DFT results

compound & symmetry & case & theory & remark & result \\
\hline
monoclinic HgZnSe$_{2}$ & Cm, no. 8 & at 1 GPa & HSE06 & - & computed smallest direct gap 0.966 eV \\
hexagonal Ta$_{2}$MoN$_{3}$ & P$\bar{6}$2c, no. 190 & - & r²SCAN & without LO-TO splitting & highest zone-center phonon frequency 683 cm-1 \\
monoclinic NbWSe$_{4}$ & P2/m, no. 10 & - & rVV10 & - & bulk modulus 44 GPa \\
Mg3Hf5Zr & Cm & - & r²SCAN & - & formation energy 0.0 eV/atom \\